Calculated properties

At the PBEsol+DMFT level, a (100) slab of ruthenium oxide Ru2O5 in C2/m (7.7 Å film) shows a calculated bandgap energy of 0.00 eV.

At the HSE06 level, ordered GaP0.8Sb0.2 in I-4 shows a calculated bandgap energy of 2.01 eV.

At the HSE06 level, CaIr2Sn2 intermetallic in P4/nmm shows a calculated bandgap energy of 0.00 eV.

At the LDA level, a (110) slab of TaMo2 intermetallic in P4/mmm (4.5 Å film) shows a calculated bandgap energy of 0.00 eV.

According to PBEsol+DMFT, the (100) surface of MnFe8 in I4/mmm (8.4 Å film) has a calculated bandgap energy of 0.00 eV.

According to HISS+SOC, a sheet of Nb2WS4Se2 in Cm (2 layers) has a calculated bandgap energy of 0.00 eV.

According to PBEsol, the (010) surface of TiMn2Pt3 in Cmmm (11.8 Å film) (remark: not the ground state) has a calculated bandgap energy of 0.00 eV.

According to HSEsol+SOC, a (10-10) slab of Ta2RuAl3 intermetallic in P63/mmc (8.8 Å film) has a calculated bandgap energy of 0.00 eV.

At the r2SCAN level, LaRhGe in P63/mmc shows a calculated bandgap energy of 0.00 eV.

According to r2SCAN+rVV10, Te2BiAsCl2 in Cm has a calculated bandgap energy of 1.12 eV.

According to HSE06+D3(BJ), a 2D form of tantalum titanium platinum selenide Ta2TiPt2Se10 in Cm (1 layer) has a calculated bandgap energy of 0.00 eV.

According to HSE06, a (110) slab of strontium calcium germanide SrCaGe in F-43m (10.4 Å film) has a calculated bandgap energy of 0.55 eV.

According to HSE06, barium oxide in P63/mmc has a calculated bandgap energy of 3.48 eV. Experimentally, BaO (rocksalt, Fm-3m) has a band gap of 4.0 eV.

At the PBEsol level, the (100) surface of LaRhGa3 in I4mm (6.4 Å film) shows a calculated bandgap energy of 0.00 eV.

At the HSE06 level, the (010) surface of Y6C2NTe3 in C2/m (5.6 Å film) shows a calculated bandgap energy of 0.00 eV.

At the HSEsol level, the K2PbSeTe (010) surface in P21/m (6.8 Å film) shows a calculated bandgap energy of 2.45 eV.